Calculated properties

SrNi<sub>2</sub>GeP (I4mm, #107)
functional: DFT-r2SCAN
remark: metallic, and in good metals electrons carry most of the heat
bulk/shear modulus ratio: 1.47
longitudinal sound velocity: 4.56 km s⁻¹
transverse speed of sound: 2.73 km s⁻¹
mean sound velocity v<sub>m</sub>: 3.02 km s⁻¹
Debye temperature θ<sub>D</sub>: 350 K
κ<sub>min</sub>: 0.85 W/m-K

BaAgIn<sub>2</sub>Sn (Imm2, #44)
functional: DFT-r2SCAN
occupation n_5p per In atom: 2.4
barycentre of the filled part of the In 5p band referenced to the Fermi energy: -2.89 eV
occupation n_5s per Sn atom: 1.4
barycentre of the filled part of the Sn 5s band referenced to the Fermi energy: -7.56 eV
occupation n_5p per Sn atom: 3.2
barycentre of the filled part of the Sn 5p band referenced to the Fermi energy: -2.49 eV